{"formula": "uncovered (0001) face of ruthenium", "case": "Cl atom (bonded to 3 Ru of the surface) of reacted SiCl4 (split into Cl3Si (on Ru) and Cl (on Ru)), surface concentration Γ = 0.99 nm⁻²", "xc": "r²SCAN ΔSCF on r²SCAN+rVV10 geometries", "remark": "its lab check passed, but had no case like this; other products may be lower", "Cl 2p3/2 binding energy (referenced to the Fermi level, calibrated to one measured line) [eV]": 198.80}
{"formula": "dissociative attachment process e + ZrHCl3 → H + ZrCl3⁻ in the gas phase", "xc": "r²SCAN-D4//ωB97X-D3(BJ)", "remark": "not checked against measurements; a ground state's spin is unsure", "thermochemical onset at 0 K [eV]": 1.57}
{"formula": "amorphous In-Ga-Zn oxide (In:Ga:Zn = 4:1:1)", "case": "In atom (neighbours O at 2.16, 2.18, 2.25, 2.26 and 2.29 Å; nearest metal Ga at 3.03 Å; 1.85 Å from the defect) with the most spin in its sphere at an O vacancy (charge +1; the missing O was bonded to 2 In and 1 Ga; nearest metals In at 1.9 Å, In at 2.0 Å, Ga at 2.8 Å, In at 3.2 Å and In at 4.0 Å)", "xc": "LAK on r²SCAN geometries", "remark": "a learned potential made the glass; it may ionize in a larger cell; this form is never the stable one in HSE06", "s-orbital spin population in the atom's PAW sphere [electrons]": 0.081, "p-orbital spin population in the atom's PAW sphere [electrons]": 0.048, "d component of the site-projected spin magnetisation (PAW sphere) [electrons]": 0.007}
{"formula": "organosilicate glass (SiCOH) with one methyl group to each Si (modelled as Si22C22O33H66)", "case": "one triplet O2 molecule", "xc": "rev-vdW-DF2 on r²SCAN+rVV10 geometries", "remark": "not checked against measurements; the glass is a bond-switching model; the search can miss sites where the gas takes an electron or reacts; in some cells a lower path may be missing, or what the saddle joins is unconfirmed, or the barrier is only a lower bound for its path, or the top is approximate, as no saddle converged, or the gas only turns or shifts at the saddle, or one of the path's saddles is unconfirmed, so the barrier may be too low", "median of ETS − E_gas for permeation over 5 cells (TS: highest point of the easiest path through the glass, gas: free-gas reference state) [eV]": 0.17, "migration barrier from the lowest-energy site to the highest saddle point on the most favorable path through the glass, median across 5 simulation cells [eV]": 0.38}